| Crystal | Symmetry | System | Theory | Surface energy γ [J/m2] |
|---|---|---|---|---|
| rhombohedral perovskite LaAlO3(11-20) slab | - | 8.1 Å film | DFT-PBE | 1.16 |
| HfZrNbN3(11-20) slab | No. 156 | 6.3 Å film | DFT-PBEsol | 2.79 |